Computed values

Compound	Symmetry	System	Method	Mean distance to the nearest neighbour [Å]	Distance between the film's outermost nuclei [Å]	Shortest distance between two atoms [Å]
Al5As3InP3(010) slab	Cm, No. 8	thickness t = 6.0 Å	DFT (PBEsol)	2.391	4.822	2.339